formula, symmetry, case, method, remark, result, observed
Na6SbBi, P-6m2, -, SevenNet-0 (machine-learned potential), -, formation energy -0.41 eV per atom, -
cubic aluminium trifluoride, -, -1.5% strain applied along the [001] axis, HSE06@PBE, -, calculated electronic band gap 10.04 eV, unstrained AlF3 (R-3c): band gap 11.0 eV (approximate value)
Y3InAlN5, Cm, -, r2SCAN, -, calculated electronic band gap 2.30 eV, -
ScNbNi2, Pm, -, RPBE, doubtful: it includes the strain energy of another functional's geometry, formation energy -0.29 eV per atom, -
lithium iron arsenide, P4/nmm, -, AM05, doubtful: it includes the strain energy of another functional's geometry, formation energy -0.43 eV per atom, -
ordered Ge0.125Si0.875C, P3m1, -, PBE, -, hole conductivity effective mass (directional harmonic mean) 0.617 m_0, -
SnSSe, -, "isolated sheet, same cell size and shape as WSSe", PET-OMAD-S (machine-learned potential), -, softest optical mode frequency at q = 0 (negative if unstable) 75.48 cm⁻¹, -
Pb2HfZrO6, P4/mmm, -, WC, doubtful, hole conductivity effective mass (directional harmonic mean) 1.671 m_0, -
lanthanum orthotantalate, P-4m2, -, PBE, -, formation energy -2.88 eV per atom, -
TiNb2N3, P-3m1, -, PBEsol, -, lattice parameter a 3.034 angstrom; unit-cell parameter c 7.602 angstrom; calculated density 7.555 g/cm^3; ⟨d_NN⟩ 2.149 angstrom, -
GeSb2Se2Te2, I-4m2, -, r2SCAN, -, formation energy -0.04 eV per atom, -
hcp lutecium, -, +1% (0001) biaxial strain, r2SCAN, -, DOS near E_F (about ±0.2 eV) 1.667 states/eV per atom; average electron speed at the Fermi level 3.034 10⁵ m/s; E(ε) − E(0) 1.071 meV/atom; average in-plane stress (σ_xx + σ_yy)/2 (tensile > 0) 1.080 GPa, -